First-principles data

## monoclinic O2Zr (space group #14), iron incorporated on the zirconium sublattice, charge -1, spin 5/2, about C1 symmetry, nucleus: Zr with 7 O at 2.03 to 2.31 Å, 3.83 Å from the atom with the most spin
PBEsol on HSE06 geometries results
remark: hardly checked against measurements for such a metal; the isotropic part is numerically unsure by about 3 MHz; the isotropic part lacks core polarization
isotropic ⁹¹Zr hyperfine coupling a: -4.16 MHz